TPSS run on Pb2Mg4I11Br (Pm, No. 6) (remark: doubtful: it includes the strain energy of another functional's geometry) finished: ΔH_mix relative to PbMg2I6 (R3m) and PbMg2Br6 (R3m) = 1.138 meV atom⁻¹